Computed values

loss of one I atom from adsorbed AlHI$_{2}$ to the surface, forming AlHI* and I*, on Al-terminated Ni$_{2}$Al$_{3}$(10$\bar{1}$1)
functional: optB88-vdW//rev-vdW-DF2
remark: this method puts whole depositions too far uphill
surface reaction energy ΔE, each adsorbate in its own cell: -0.08 eV

H$_{2}$(ads) → 2 H(ads) on Al/Ni-terminated NiAl(110), H precoverage 14.9 nm⁻², 0.94 nm² of surface per periodic cell
functional: r2SCAN+rVV10//rev-vdW-DF2
remark: not checked against measurements; the layer rearranges into a higher form than its reference, and a lower one may exist
surface reaction energy ΔE, each adsorbate in its own cell: -0.34 eV

hydroxylated anatase TiO$_{2}$(001) with 4.7 terminal OH/nm², reaction O-H* + Ti(NEt2)4 → O-Ti(NEt2)3* + HNEt2 (first ligand exchange), cell cross-section 1.28 nm² parallel to the surface
functional: HSE06-D3(BJ)//r2SCAN+rVV10
remark: not checked against measurements
reaction energy after desorption of the gaseous product, relative to the separated reactants: -1.74 eV
ΔE$_{rxn}$ from the separated reactants to the separated products, at the most favourable site found: -2.11 eV
pre-desorption reaction energy, from separated reactants to adsorbed products: -1.84 eV
desorption energy of the volatile product: 0.10 eV

non-crystalline SrTiO$_{3}$, reaction Sr-O + HCl → Sr-Cl + H-O of one molecule with one Sr-O bond, single typical site, bond length 2.48 Å, first shell of target Sr: 6 O, of leaving O: 1 Ti and 3 Sr, angles to the bond at O: 99°, 110°, 149°
functional: rev-vdW-DF2 on r2SCAN+rVV10 geometries
remark: the same calculation in r2SCAN+rVV10 missed its lab check on reaction energies; a learned potential made the glass; other bonds change too; the search is unsure in glasses with a metal; the molecule falls apart with no barrier; the attacked bond doesn't fully break
reaction energy relative to the gas-phase molecule and the pristine glass (negative = exothermic): -0.10 eV

(10$\bar{1}$0) surface of ruthenium carrying 4.4 F per nm² on the terrace, etch step *RuO + *F → RuOF(g) (the Ru is an adatom, and takes F from the terrace), simulation cell with a 0.92 nm² cross-section parallel to the surface
functional: r2SCAN+rVV10
remark: not checked against measurements; r2SCAN+rVV10's magnetism here may be an artefact; the open-shell product is less sure
reaction energy including product desorption: 5.48 eV
energy to desorb the gaseous product: 5.51 eV
product desorption energy from the most stable adsorption geometry found: 6.06 eV

dissociation of adsorbed CH$_{3}$CH$_{2}$I into adsorbed CH$_{3}$CHI and H on F-precovered Rh(111) (9.9 F atoms per nm²), 1.01 nm² of surface per periodic cell
functional: optB88-vdW//rev-vdW-DF2
remark: not checked against measurements; an adsorbed state may be short-lived
surface reaction energy ΔE, each adsorbate in its own cell: 0.36 eV

reaction Sc(Me-amd)2* + H* → Sc(Me-amd)* + HMe-amd* on Sc/Si-terminated ScSi(010) (axes c < a < b), HMe-amd: N,N'-dimethylacetamidine, Me-amd: N,N'-dimethylacetamidinate
functional: r2SCAN+rVV10//rev-vdW-DF2
remark: this method puts whole depositions too far uphill
surface reaction energy ΔE, each adsorbate in its own cell: 2.53 eV

non-crystalline La$_{2}$Si$_{2}$O$_{7}$, reaction Si-O + H2 → Si-H + H-O of one molecule with one Si-O bond, for a representative 1.61 Å bond between the Si under attack (bound to 4 O) and the leaving-group O (bound to 1 Si and 2 La, at 95° and 139° to the bond)
functional: r2SCAN on r2SCAN+rVV10 geometries
remark: the same calculation in r2SCAN+rVV10 missed its lab check on reaction energies; a learned potential made the glass; other bonds change too; the search is unsure in glasses with a metal; the attacked bond doesn't fully break
reaction energy relative to the gas-phase molecule and the pristine glass (negative = exothermic): 1.60 eV